At the TASK level, Zn on Hf's site near the interface of amorphous HfO2 on amorphous In3GaZn2O8 (0.1 Å into the amorphous In3GaZn2O8 from interface 1, at a site bonded to 6 O) (remark: one site in one model; the glass itself may hold the carrier; involves a charge at which the stack's own anions bond to each other; the same calculation in HSE06 missed its lab check) shows a transition level above valence band of amorphous In3GaZn2O8 (0/-2) of 0.35 eV.
At the r2SCAN meta-GGA level, O interstitial near the amorphous Al2O3/amorphous In3GaZn2O8 interface (2.2 Å into amorphous Al2O3 from interface 1, bonded to 1 Al + 1 In + 1 O at charge +2 and to 2 Al + 1 In at charge -2) (remark: one site in one model; one charge is only metastable; the defect moves or rebonds away from this site; not converged with the cell's size; its depth differs with its charge; the same calculation in HSE06 missed its lab check) shows a transition level above valence band of amorphous In3GaZn2O8 (-1/-2) of 1.31 eV.